Calculated properties

carbon-doped oxide (SiCOH) with one CH3 per Si (amorphous Si22C22O33H66 model), reaction Si-O + NH3 → Si-NH2 + H-O of one molecule with one Si-O bond, at one 1.63 Å bond picked as typical, with the attacked Si bonded to 3 O and 1 C, and the leaving O to 2 Si at an angle of 133° to the bond, in the product / r²SCAN+rVV10 (remark: the glass is a bond-switching model) / Bader charge of the attacked Si 3.12 e / Bader charge of the leaving O -1.47 e / Bader charge of the molecule's N -1.64 e / Bader charge of the transferred H 0.64 e
amorphous In-Ga-Zn oxide (In:Ga:Zn = 10:1:1), In atom (bonded to 5 O; 3.32 Å from the defect) at interstitial H (charge -1; as H on metal; nearest metals In at 1.8 Å, In at 1.8 Å, In at 3.2 Å, In at 3.3 Å and In at 3.5 Å) / r2SCAN (remark: such values missed their lab check, which had only other elements; a learned potential made the glass; usually not the lowest form at this charge; includes a lasting rearrangement of the glass; the sign means little, as η is near 1) / quadrupole coupling C_Q of ¹¹⁵In -159 MHz / field-gradient asymmetry η 0.90
amorphous Si3N4 with 4.3 NH2 and 4.3 NH per nm², reaction [C2HN3]H* + RuO4 → [C2HN3]ORuO2(OH)* at a full inhibitor layer of 1,2,4-triazole (bound by triazole + NH2* → C2H2N3* + NH3; 3.4 per nm²), less one molecule per cell,, 1.16 nm² cell / HSE06-D3(BJ)//r²SCAN+rVV10 (remark: not checked against measurements; its edge-sharing tetrahedra may be unusually reactive; one patch of a glass that a learned potential made; the slab has a lower form) / transition-state energy (relative to the separated reactants) 0.47 eV / activation barrier (from the adsorbed state) 1.10 eV / reaction energy (from the separated reactants to the adsorbed products) -2.36 eV
clean (110) face of InAs, reaction Ga(CH3)3(g) → Ga(CH3)2* + CH3* (dissociative adsorption; Ga(CH3)2 goes to the As atom and CH3 to the In atom) at two bonded surface atoms (bare In and bare As), 1.57 nm² cell / transition-state theory on HSE06-D3(BJ)//r²SCAN+rVV10 (remark: r2SCAN+rVV10 missed its lab check on barriers) / log10 of the rate of crossing the barrier in s⁻¹ (from the gas at 1 Torr, per free site, 400 °C) 4.6 / log10 of the rate of crossing the barrier in s⁻¹ (from the gas at 1 Torr, per free site, 550 °C) 3.7 / log10 of the rate of crossing the barrier in s⁻¹ (from the gas at 1 Torr, per free site, 700 °C) 3.1 / log10 of the rate constant of crossing the barrier in s⁻¹ (from the adsorbed state, 400 °C) 9.3 / log10 of the rate constant of crossing the barrier in s⁻¹ (from the adsorbed state, 550 °C) 9.9 / log10 of the rate constant of crossing the barrier in s⁻¹ (from the adsorbed state, 700 °C) 10.3
H2O2 on clean monoclinic ZrO2(-111), coverage 0.75 per nm², reacted: split into O2H (on Zr) and H (on O), 1 O-H bond opened / HSE06-D3//r²SCAN+rVV10 (remark: other products may be lower) / reactive adsorption energy from the gas (negative if exothermic) -1.97 eV
reaction RuO4(g) + 8/3 NH3(g) → Ru(s) + 4/3 N2(g) + 4 H2O(g) / optB88-vdW//rev-vdW-DF2 (remark: this method missed its lab check, putting depositions too far uphill) / electronic reaction energy -4.03 eV / reaction free energy with each gas at 1 bar (200 °C) -5.33 eV / reaction free energy with each gas at 1 bar (300 °C) -5.59 eV / reaction free energy with each gas at 1 bar (400 °C) -5.84 eV
aqueous-phase attack of the H2PO4⁻ ion that cleaves the Si–N bond of Si(NH2)3-NH2 (a cluster representing silicon nitride), 3 further explicit waters, etchant at 1 mol/L, an alternative to the lowest path found, associative path / ωB97M-V/SMD//B3LYP-D4 (remark: this method missed its lab check; ωB97M-V's Si-N barriers are far below those from measured etch rates) / Gibbs energy barrier at 25 °C (largest rise from the reactants or any minimum reached first) 31.1 kJ/mol
bond scission of adsorbed SiF3N(CH3)2 that gives N(CH3)2* and SiF3* on Si-terminated C54-type TiSi2(111) / optB88-vdW//rev-vdW-DF2 (remark: the same calculation in rev-vdW-DF2 missed its lab check; the barrier may be too low, as DFT didn't follow the whole path; DFT didn't follow the whole path) / activation barrier from the adsorbed reactant 0.65 eV / energy of the transition state relative to the gas-phase reactant 0.03 eV
CH2C* dissociation to CH2* + C* on β-Mo2N(001) (Mo/N termination) / rev-vdW-DF2 (remark: this method missed its lab check) / activation barrier from the adsorbed reactant 1.21 eV
amorphous Ga-Zn oxide (Ga:Zn = 2:1), O atom (bonded to 2 Ga and 2 Zn; 2.65 Å from the defect) at interstitial H (charge -1; as H on metal; nearest metals Zn at 1.7 Å, Zn at 1.8 Å, Zn at 1.9 Å, Ga at 3.1 Å and Ga at 3.5 Å) / r2SCAN (remark: not checked against measurements; a learned potential made the glass; usually not the lowest form at this charge; includes a lasting rearrangement of the glass; without the cell's charged background, about 0.2 eV higher per unit of positive charge; with the core hole its sign may differ) / initial-state O 1s binding-energy shift (relative to its element's mean in the defect-free film) 0.07 eV / initial-state O 1s binding-energy shift (relative to the same atom without the defect) 0.01 eV
TaB2 (No. 191), vacancy-mediated migration of Co, on Ta's site, paired with a vacancy of Ta / r2SCAN (remark: this method missed its lab check; the ideal crystal is unstable in this method; an upper bound) / activation energy of diffusion at a fixed vacancy concentration 4.92 eV
gas-phase reaction GaCl(OH)2 → Ga(OH)2 + Cl / a collision-limit estimate on ωB97M-V//PBE0-D3(BJ) (remark: not checked against measurements) / log10 of an upper bound on the high-pressure rate constant in s⁻¹ (200 °C) -29.0 / log10 of an upper bound on the high-pressure rate constant in s⁻¹ (300 °C) -21.0 / log10 of an upper bound on the high-pressure rate constant in s⁻¹ (400 °C) -15.4